Computed values

[RPBE//rev-vdW-DF2] the reaction cyclo[CH2CH2CH2CH2CH2]* → cyclo[CH2CH2CH2CH2CH]* + H* on W(110) (remark: the reactant is unbound in this method, so this means little): ETS − EIS, with the adsorbed reactant as initial state = 0.73 eV